DFT results

| crystal | symmetry | case | theory | remark | surface energy per unit area [J m-2] |
|---|---|---|---|---|---|
| Cu-In compound Cu7In6 | R-3m, #166 | (10-11)-oriented surface, 13.3 Å film | DFT-PBEsol | - | 0.8 |
| SrAu4ZnIn | I-4m2 | (100) surface, 7.1 Å film | HISS | doubtful: it includes the strain energy of another functional's geometry | 0.8 |
| Rb3RhH6 (rubidium rhodium hydride) | Fm-3m, #225 | (1 1 0)-oriented surface, 6.1 Å film | r2SCAN+rVV10 | doubtful: it includes the strain energy of another functional's geometry | 0.4 |
| ScPtPdIn | F-43m | (110) surface, 6.9 Å film | r2SCAN+SOC | doubtful: it includes the strain energy of another functional's geometry | 1.2 |
| La2NSeF | C2/m, #12 | (1 1 0)-oriented surface, 3.8 Å film | HISS | doubtful: it includes the strain energy of another functional's geometry | 0.9 |
| Sr-Pt-Ga-Al compound Sr2Pt2GaAl | Ibam, #72 | (1 1 0)-oriented surface, 11.4 Å film | DFT-r2SCAN | - | 0.9 |
| Sc-Ag-Zn compound ScAg2Zn | Cmcm, #63 | (0 0 1)-oriented surface, 9.2 Å film | DFT-r2SCAN | - | 1.2 |
| rubidium aluminate | I-42d, #122 | (1 1 0)-oriented surface, 15.8 Å film | rMS-RPBEl | doubtful: it includes the strain energy of another functional's geometry | 1.0 |